When a Ni_{i} center in magnesium monoxide (neutral charge state, defect density 1×10²⁰ cm⁻³) is calculated with PBEsol (partly with r2SCAN force constants) + T-matrix and Boltzmann transport (remark: the same calculation in r2SCAN missed its lab check; rough, as an atom is too loosely held to be harmonic), the mean defect scattering rate of 2 THz phonons is 49 ns⁻¹, the mean defect scattering rate of 3 THz phonons is 250 ns⁻¹, the mean defect scattering rate of 4 THz phonons is 350 ns⁻¹, the mean defect scattering rate of 6 THz phonons is 210 ns⁻¹, the mean defect scattering rate of 8 THz phonons is 200 ns⁻¹ and the mean defect scattering rate of 12 THz phonons is 270 ns⁻¹.

We ran r2SCAN+rVV10 on the reaction O-TaCl4* + SiH4 → O-TaHCl3* + SiH3Cl (ligand swap with a co-reactant; following O-H* + TaCl5 → O-TaCl4* + HCl; the grafted Ta is bonded to one O and one OH of the surface) on α-cristobalite SiO2(101) with 4.9 single silanols per nm² (1.63 nm² cell) (remark: not checked against measurements) and found that its energy barrier measured from the adsorbed state is 1.03 eV, its TS energy vs. separated reactants is 0.76 eV, its energy barrier of the reverse surface reaction, from adsorbed products is 0.47 eV and its overall activation energy, largest rise from any state to a later one, with desorption included is 1.03 eV.

When atomic O adsorbed on Ru(0001) precovered with 0.6 cymene per nm² (1.59 nm² cell, cymene: p-cymene) is calculated with rev-vdW-DF2, the Bader charge on the adsorbate (net) is -0.88 e, the change in surface work function after adsorption is 0.02 eV and the largest harmonic frequency of the adsorbed species is 469 1/cm.

When SrTiO3 (perovskite, 4 f.u. cell, 3 Ba in place of Sr) (lowest arrangement found, (001) film clamped to the lattice of LaNiO3, space group P4mm, pseudocubic axes a ≤ b) is calculated with r2SCAN+rVV10 (remark: this method missed its lab check; for one orientation of the dopants; the cell is polar, so this may be a frozen ferroelectric's response; r2SCAN+rVV10 missed a lab check of how strain shifts anatase's soft mode; omits the quantum motion that keeps real SrTiO3 non-polar), the frequency of the soft mode polarized along a is 227 1/cm, the b-axis soft-mode frequency is 227 1/cm, the polar soft-mode frequency ωSM along c is 170 1/cm, the proportion of the ionic dielectric response along a arising from the soft phonon is 0.70, the b-axis soft-mode contribution normalized to the b-axis ionic dielectric constant is 0.70 and the soft-mode fraction of the ionic dielectric constant along c is 0.54.

We ran PBE0-D3(BJ)/SMD//B3LYP-D4 on the aqueous HF + HCl etch step that breaks the Si-O bond of the SiO2 model cluster Si(OSiH3)F2-OSiH3 (3 extra explicit H2O, [preassociated etchant] = 1 M, associative mechanism) (remark: this method missed its lab check) and found that its ΔG‡(25 °C, largest rise from reactants or any earlier minimum) is 54.7 kJ/mol and its log10(k_Eyring/s⁻¹) per bond at 25 °C with 1 mol/L pre-associated etchant is 3.2.

When dissociative electron attachment to gas-phase Y(OH)3 producing Y(OH)2⁻ and OH is calculated with r2SCAN-D4//ωB97X-D3(BJ) (remark: not checked against measurements), the thermochemical reaction threshold ΔE(0 K) is 4.58 eV.

We ran transition-state theory with Eckart tunneling on ωB97M-V//ωB97X-D3(BJ) on the bimolecular oxidative-addition reaction between RhCl(CO)(g) and CH3OH(g) producing RhH(CH3O)Cl(CO)(g) (remark: this method missed its lab check on rates; needs a change of spin, so may be far slower; may be far slower at low pressure) and found that its log10 of the fraction of collisions leading to reaction at 100 °C (singlet path, high-pressure limit) is -12.1, its log10 of the fraction of collisions leading to reaction at 200 °C (singlet path, high-pressure limit) is -10.6, its log10 of the fraction of collisions leading to reaction at 300 °C (singlet path, high-pressure limit) is -9.6 and its log10 of the fraction of collisions leading to reaction at 400 °C (singlet path, high-pressure limit) is -8.8.

When one H2 molecule on free-standing pristine monolayer InSe (in its well within the opening) is calculated with r2SCAN+rVV10, the maximum displacement of the membrane atoms is 0.12 angstrom and the total spin magnetic moment is 0.00 Bohr magnetons.

We ran LC-ωPBE-D3(BJ)/SMD//B3LYP-D4 on the splitting of the Si–Si bond of the Si model cluster SiH3-SiH3 on reaction with the HF2⁻ anion under aqueous conditions (with 3 extra explicit water molecules and 1 M etchant, via an associative route) (remark: this method missed its lab check) and found that its ΔG‡(25 °C, largest rise from reactants or any earlier minimum) is 113.1 kJ/mol and its log10 of the Eyring rate constant per bond (s⁻¹) at 25 °C and 1 M etchant is -7.0.

We ran LAK on r2SCAN geometries on an O atom (bonded to 2 Ga and 1 Zn; 3.61 Å from the defect) at an O vacancy (charge 0; the missing O was bonded to 3 Ga; nearest metals Ga at 1.5 Å, Ga at 1.7 Å, Ga at 2.3 Å, Ga at 3.1 Å and Zn at 3.1 Å) in amorphous multicomponent oxide with In, Ga and Zn cations in a mole ratio of 1:4:1 (remark: such values missed their lab check; a learned potential made the glass; the sign means little, as η is near 1) and found that its ¹⁷O quadrupole coupling C_Q (eQV_zz/h) is 4.87 MHz.

We ran DFT (r2SCAN) on an O atom (bonded to 2 In, 1 Ga and 1 Zn; 3.34 Å from the defect) at interstitial H (charge -1; as H on metal; nearest metals Ga at 1.6 Å, Zn at 1.7 Å, In at 2.9 Å, Zn at 3.0 Å and Zn at 3.5 Å) in amorphous InGaZnO4 (a-InGaZnO4) (remark: such values missed their lab check; a learned potential made the glass; usually not the lowest form at this charge; includes a lasting rearrangement of the glass) and found that its ¹⁷O quadrupole coupling C_Q (eQV_zz/h) is 1.42 MHz and its electric field gradient asymmetry parameter is 0.34.

When a Si vacancy near the interface of pseudomorphic Si0.75Ge0.25 on Si(001) (2.0 Å into the Si from interface 1, at a site bonded to 4 Si) is calculated with DFT (r2SCAN) (remark: one site in one model; one charge is only metastable; a nearby site is lower; a lower state of another sort isn't counted; the same calculation in HSE06 missed its lab check), the thermodynamic charge-state transition energy (+2/+1) from the valence band top of Si0.75Ge0.25 is -0.29 eV and the thermodynamic charge-state transition energy (+1/0) from the valence band top of Si0.75Ge0.25 is -0.21 eV.